Computed values

When the (0001) alpha-Ga2O3 surface (t_film = 9.0 Å) is calculated with BLYP (remark: doubtful: it includes the strain energy of another functional's geometry), the surface energy per unit area is 0.93 J m⁻². When the (100) InGa2P3 surface [Imm2, No. 44] (t_film = 7.9 Å) is calculated with DFT-r2SCAN (remark: doubtful: it includes the strain energy of another functional's geometry), the surface energy per unit area is 0.80 J m⁻². When the (10-11) hcp Cu surface [P63/mmc, No. 194] (t_film = 7.9 Å) is calculated with DFT (LDA) (remark: doubtful: it includes the strain energy of another functional's geometry), the surface energy per unit area is 1.90 J m⁻². Experimentally, Cu (Fm-3m) has a mean surface energy of 1.65 J/m² (solid-vapour). When the (001) LiZn surface [Fd-3m, No. 227] (t_film = 7.4 Å) is calculated with PET-OMAD-S (machine-learned potential), the surface energy per unit area is 0.94 J m⁻². We ran PET-MAD-S 1.6 (machine-learned potential) on the (11-20) ordered Mg0.5Cd0.5S surface [R-3m, No. 166] (t_film = 15.2 Å) and found that its surface energy per unit area is 0.90 J m⁻². When the (010) ordered W0.5Mo0.5Si2 surface [Cmmm, No. 65] (t_film = 3.9 Å) is calculated with PET-MAD-S 1.6 (machine-learned potential), the surface energy per unit area is 2.07 J m⁻². When the (110) NbP surface [I41md, No. 109] (t_film = 5.8 Å) is calculated with DFT-PBE (remark: doubtful: it includes the strain energy of another functional's geometry), the surface energy per unit area is 2.20 J m⁻². We ran PET-OMat-S (machine-learned potential) on the (100) ordered Ge0.5Si0.5O2 surface [Cmmm, No. 65] (t_film = 9.1 Å) and found that its surface energy per unit area is 1.12 J m⁻². When the (11-20) SrZrO2 surface [R3m, No. 160] (t_film = 7.3 Å) is calculated with DFT-PBE (remark: doubtful: it includes the strain energy of another functional's geometry), the surface energy per unit area is 0.51 J m⁻². When the (001) W2MoSi6 surface [C222, No. 21] (t_film = 19.8 Å) is calculated with DFT-r2SCAN (remark: doubtful: it includes the strain energy of another functional's geometry), the surface energy per unit area is 2.13 J m⁻². When the (100) surface of YNi2B2C [I4/mmm] (3.5 Å film) is calculated with CHGNet 0.3.0 (machine-learned potential), the surface energy per unit area is 1.20 J m⁻². When the (010) surface of Al3As2Sb [Imm2] (18.8 Å film) is calculated with PW91 (remark: doubtful: it includes the strain energy of another functional's geometry), the surface energy per unit area is 0.71 J m⁻². When the (11-20) CdHgSTe surface [P3m1, No. 156] (t_film = 4.4 Å) is calculated with DFT-PBEsol, the surface energy per unit area is 0.14 J m⁻². When the (11-20) surface of MgCdTe2 [P3m1] (6.9 Å film) is calculated with PET-OMat-S (machine-learned potential), the surface energy per unit area is 0.24 J m⁻². We ran r2SCAN+D4 on the (110) ordered Mg0.5Zn0.5O surface [P4/mmm, No. 123] (t_film = 12.7 Å) and found that its surface energy per unit area is 1.10 J m⁻². We ran DFT-PBE on the (11-20) Ge3C surface [P3m1, No. 156] (t_film = 5.3 Å) (remark: doubtful: it includes the strain energy of another functional's geometry) and found that its surface energy per unit area is 0.47 J m⁻². We ran DFT-PBE on the (11-20) MgHgZn2O4 surface [P3m1, No. 156] (t_film = 6.7 Å) and found that its surface energy per unit area is 0.65 J m⁻². We ran SevenNet-0 (machine-learned potential) on the (010) surface of Au2O3 [Fdd2] (9.6 Å film) and found that its surface energy per unit area is 0.69 J m⁻². We ran DFT-PBE on the (100) LaNi2SnSi surface [I4mm, No. 107] (t_film = 6.4 Å) and found that its surface energy per unit area is 1.21 J m⁻². We ran r2SCAN+rVV10 on the (110) surface of BSb [F-43m] (9.3 Å film) (remark: doubtful: it includes the strain energy of another functional's geometry) and found that its surface energy per unit area is 1.48 J m⁻². We ran PET-OMAD-S+D3(BJ) (machine-learned potential) on the (110) CsCl-type CsBr surface (t_film = 9.0 Å) and found that its surface energy per unit area is 0.31 J m⁻². We ran DFT-r2SCAN on the (110) AuCuAl4 surface [Cmme, No. 67] (t_film = 6.6 Å) (remark: doubtful: it includes the strain energy of another functional's geometry) and found that its surface energy per unit area is 0.93 J m⁻². We ran DFT-PBE on the (10-10) RuCo surface [P-3m1, No. 164] (t_film = 9.2 Å) and found that its surface energy per unit area is 2.39 J m⁻². When the (010) Zr3WRu2Si3 surface [Amm2, No. 38] (t_film = 5.9 Å) is calculated with DFT-PBE, the surface energy per unit area is 2.48 J m⁻². We ran CHGNet 0.3.0 (machine-learned potential) on the (100) BaCoFeAs2 surface [I-4m2, No. 119] (t_film = 3.9 Å) and found that its surface energy per unit area is 0.62 J m⁻². We ran PET-OMat-S (machine-learned potential) on the (11-20) InBNP surface [R3m, No. 160] (t_film = 5.1 Å) and found that its surface energy per unit area is 0.93 J m⁻². We ran DFT (LDA) on the (11-20) GaAlB2N4 surface [P3m1, No. 156] (t_film = 5.8 Å) and found that its surface energy per unit area is 0.84 J m⁻². We ran DFT-PBEsol on the (11-20) RuIr surface [P-6m2, No. 187] (t_film = 9.5 Å) and found that its surface energy per unit area is 3.78 J m⁻². We ran PET-OMat-S (machine-learned potential) on the (11-20) ordered In0.25Al0.75N surface [P3m1, No. 156] (t_film = 8.0 Å) and found that its surface energy per unit area is 1.63 J m⁻². When the (001) pyrite-type IrO2 surface (t_film = 7.3 Å) is calculated with revPBE (remark: doubtful: it includes the strain energy of another functional's geometry), the surface energy per unit area is 1.47 J m⁻². When the (110) W3Mo4 surface [C2/m, No. 12] (t_film = 12.9 Å) is calculated with DFT-PBEsol, the surface energy per unit area is 3.48 J m⁻². We ran DFT-PBE on the (100) OsS2 surface [Pnnm, No. 58] (t_film = 18.0 Å) (remark: doubtful: it includes the strain energy of another functional's geometry) and found that its surface energy per unit area is 2.07 J m⁻².